Calculated properties

Within GGA-PBEsol, Ba3GeSe4 [P4/mmm] is found to have a wavenumber of the lowest-lying optical phonon at the Brillouin zone centre (negative if imaginary) of -140.9 1/cm.
Na2CO3 [C2/m] (+2.4% biaxial strain in the (001) plane) was studied in GGA-PBE (remark: doubtful), where its wavenumber of the lowest-lying optical phonon at the Brillouin zone centre (negative if imaginary) equals -78.12 1/cm.
Ga₂AlSb₃ [Imm2, no. 44] was studied in GGA-PBEsol, where its wavenumber of the lowest-lying optical phonon at the Brillouin zone centre (negative if imaginary) equals 53.31 1/cm.
anti-litharge CuI was studied in optB88-vdW, where its wavenumber of the lowest-lying optical phonon at the Brillouin zone centre (negative if imaginary) equals 27.51 1/cm.